With r2SCAN, we obtain for the tetragonal LuFeNO(110) surface (#123) (9.2 Å film) a net spin moment of 1.00 μB per atom.

Calculations on a substitutional selenium impurity at the phosphorus site in tetragonal YNiP2 (#119) (1 in 18) with r2SCAN yield a lattice constant a of 3.819 Å, a unit-cell parameter c of 9.163 Å, a mean distance between the dopant and its 3 nearest neighbours of 2.399 Å and a change in cell volume per atom of 0.857 %.